DFT results

According to HSE, the (Ge_{Si} + Li_{i}) complex in α-quartz SiO2 (charge 0, spin 1/2, about C1 symmetry, nucleus: Ge with 4 O at 1.78 to 2.01 Å, part of the defect and with the most spin) (remark: this charge is never the stable one; the isotropic part lacks core polarization) has a ⁷³Ge principal hyperfine coupling constant of smallest magnitude of -809 MHz, a ⁷³Ge principal hyperfine coupling constant of intermediate magnitude of -812 MHz and a largest-magnitude principal value of the ⁷³Ge hyperfine tensor of -849 MHz. At the HSE level, the (Al_{Ge} + S_{Ge}) complex in diamond-cubic Ge (at the measured lattice, charge 0, spin 1/2, about C3v symmetry, nucleus: Ge with 3 Ge at 2.45 to 2.46 Å and 1 S at 2.51 Å, with the most spin, mean of 3 alike) (remark: the cell is far too small for this state; sensitive to the k-mesh; the isotropic part lacks core polarization) shows a ⁷³Ge principal hyperfine coupling constant of smallest magnitude of -44.4 MHz, a ⁷³Ge principal hyperfine coupling constant of intermediate magnitude of -44.7 MHz and a largest-magnitude principal value of the ⁷³Ge hyperfine tensor of -62.6 MHz. According to HSE, Sc_{Ge} in tetragonal GeO2 (charge 0, spin 1/2, about Cs symmetry, nucleus: Ge with 6 O at 1.81 to 1.95 Å, 1.95 Å from the atom with the most spin) (remark: the isotropic part lacks core polarization) has a ⁷³Ge principal hyperfine coupling constant of smallest magnitude of 6.58 MHz, a ⁷³Ge principal hyperfine coupling constant of intermediate magnitude of 6.99 MHz and a largest-magnitude principal value of the ⁷³Ge hyperfine tensor of 7.47 MHz. According to HSE, the (Ge_{Al} + Ge_{Al}) complex in 2H-AlN (charge -1, spin 1/2, about Cs symmetry, nucleus: Ge with 3 N at 2.02 to 2.04 Å, part of the defect, 2.81 Å from the atom with the most spin) (remark: this charge is never the stable one; the isotropic part lacks core polarization) has a ⁷³Ge principal hyperfine coupling constant of smallest magnitude of -92.0 MHz, a ⁷³Ge principal hyperfine coupling constant of intermediate magnitude of -94.6 MHz and a largest-magnitude principal value of the ⁷³Ge hyperfine tensor of -107 MHz. According to HSE, the (Sn_{Ge} + Va_{Si}) complex in zinc-blende Si0.5Ge0.5 (an ordered alloy, charge +1, spin 1/2, about Cs symmetry, nucleus: Ge with 3 Si at 2.40 to 2.43 Å, with the most spin) (remark: sensitive to the k-mesh; the isotropic part lacks core polarization) has a ⁷³Ge principal hyperfine coupling constant of smallest magnitude of -104 MHz, a ⁷³Ge principal hyperfine coupling constant of intermediate magnitude of -104 MHz and a largest-magnitude principal value of the ⁷³Ge hyperfine tensor of -149 MHz. At the HSE level, Ge on Si's site next to Ge on Si's site in beta-Si3N4 (P63/m) (charge -1, spin 1/2, about C1 symmetry, nucleus: Ge with 4 N at 1.81 to 1.83 Å, part of the defect, 3.2 Å from the atom with the most spin) (remark: this charge is never the stable one; the isotropic part lacks core polarization) shows a ⁷³Ge principal hyperfine coupling constant of smallest magnitude of 0.10 MHz, a ⁷³Ge principal hyperfine coupling constant of intermediate magnitude of 0.13 MHz and a largest-magnitude principal value of the ⁷³Ge hyperfine tensor of -0.34 MHz.